First-principles data

When a rutile cell of 16 TiO2 formula units with 2 Ti replaced with In and 1 O atom removed (stress-free P1 structure, lowest-energy arrangement identified) is calculated with r2SCAN+rVV10 (remark: not checked against measurements; the rutile cell can't hold a distortion that may lower it), the In-site ECoN is 6, the Δr_max(In) from the ideal site is 0.14 Å and the Δr_max(O) from the ideal site is 0.28 Å.